Simulation summary

r²SCAN+rVV10 gives HgI4Zr in C2/c a mercury electric field gradient (V_zz) of -2.87 ×10²¹ V/m², a Hg-site field-gradient asymmetry parameter of 0.45, a Hg quadrupolar coupling constant C_Q (absolute value) of 26.8 MHz and a maximum mercury nuclear quadrupole resonance (NQR) frequency of 13.8 MHz.
r²SCAN+rVV10 predicts that BrCl6Ir in C2/c has an iridium electric field gradient (V_zz) of -15.4 ×10²¹ V/m², an Ir-site field-gradient asymmetry parameter of 0.87, an Ir quadrupolar coupling constant C_Q (absolute value) of 304 MHz and a maximum iridium nuclear quadrupole resonance (NQR) frequency of 170 MHz.
r²SCAN predicts that LaPtGe in P-6m2 has a germanium electric field gradient (V_zz) of 2.19 ×10²¹ V/m², a Ge quadrupolar coupling constant C_Q (absolute value) of 10.4 MHz and a maximum germanium nuclear quadrupole resonance (NQR) frequency of 1.73 MHz.
r²SCAN gives N3OsSr3 in P63/m an osmium electric field gradient (V_zz) of 31.1 ×10²¹ V/m² and an Os-site field-gradient asymmetry parameter of 0.00.
r²SCAN predicts that AuCoZr4 in P4/mmm has a gold electric field gradient (V_zz) of -18.3 ×10²¹ V/m² and an Au-site field-gradient asymmetry parameter of 0.00.
r²SCAN+rVV10 predicts that AuPRbSSe2 in C2/m has a gold electric field gradient (V_zz) of -48.1 ×10²¹ V/m² and an Au-site field-gradient asymmetry parameter of 0.05.
r²SCAN predicts that La6O12Os in R-3 has an osmium electric field gradient (V_zz) of -16.4 ×10²¹ V/m² and an Os-site field-gradient asymmetry parameter of 0.81.
r²SCAN gives AuGa2PtSr in P4/nmm a platinum electric field gradient (V_zz) of -2.92 ×10²¹ V/m² and a Pt-site field-gradient asymmetry parameter of 0.00.
r²SCAN predicts that CuMg8Pt2 in C2/m has a platinum electric field gradient (V_zz) of 6.10 ×10²¹ V/m² and a Pt-site field-gradient asymmetry parameter of 0.08.
r²SCAN gives Ba4Ti2IrO10 in Cmce an iridium electric field gradient (V_zz) of -29.3 ×10²¹ V/m² and an Ir-site field-gradient asymmetry parameter of 0.73.
r²SCAN predicts that Ge2Pt3Sr in P6/mmm has a platinum electric field gradient (V_zz) of -4.19 ×10²¹ V/m² and a Pt-site field-gradient asymmetry parameter of 0.60.
r²SCAN predicts that CrIrPt2 in P4/mmm has an iridium electric field gradient (V_zz) of -3.59 ×10²¹ V/m² and an Ir-site field-gradient asymmetry parameter of 0.00.